AsI3 (R-3): theory against experiment

Lattice constant a. Measurements give 7.187 Å (BiI3 type, rhombohedral, hexagonal axes). Calculations give 7.553 Å with HSE06, 7.619 Å with BEEF-vdW, 7.57 Å with PBE0, 7.036 Å with HSE06+D3, 7.393 Å with r²SCANh, 7.337 Å with r²SCAN-L, 7.238 Å with r²SCAN+D4, 7.412 Å with r²SCAN0, 7.156 Å with r²SCAN+rVV10, 7.349 Å with r2SCAN, 7.324 Å with MS2, 7.504 Å with vdW-DF2, 7.193 Å with r²SCAN+D3(BJ) and 7.381 Å with LAK.